Compound; Case; Functional; Remark; Result
cubic CdTe; point defect H(i), ground-state configuration in each charge state; DD-r2SCAN; not checked against measurements; "ΔV_rel (q = +1, EF = EV) 21.4 Å^3; relaxation volume ΔV_rel of the +1 charge state, Fermi energy at the conduction band edge 34.7 Å^3; formation energy shift per percent of tensile biaxial (001) strain, q = +1, at EF = EV -37 meV/%; lowest slope of formation energy vs. tensile strain among defect orientations, uniaxial stress along [110], charge +1, Fermi level at the valence band maximum -22 meV/%; max. dE_f/dε over orientations (uniaxial stress ∥ [110], tensile ε > 0, q = +1, EF = E_VBM) -15 meV/%"
gaseous V(SiH3)3⁻; quartet, anion of: tris(silyl)vanadium; ωB97X-D3(BJ); -; zero-point energy EZP 1.891 eV
SiH2Cl2 on the bare (101) surface of anatase TiO2; molecular adsorbate, areal density 0.86 nm⁻²; HSE06-D3//r2SCAN+rVV10; "not checked against measurements; at best metastable, as a reacted form is lower in r2SCAN+rVV10"; energy of adsorption, negative when adsorption is favorable -0.85 eV
amorphous Al2O3 with 7.2 OH/nm²; "MoO2Cl2 adsorbed on a full inhibitor layer of hexamethyldisilazane (bound by SiMe3(NHSiMe3) + H* → SiC3H9* + SiC3H11N; 2.7 per nm²), in-plane cell area 1.11 nm²"; transition-state theory on HSE06-D3(BJ)//r2SCAN+rVV10; "not checked against measurements; one patch of a glass that a learned potential made; the slab has a lower form; with estimated vibrations"; log10 of the rate constant for non-dissociative desorption in s⁻¹ at 250 °C 12.1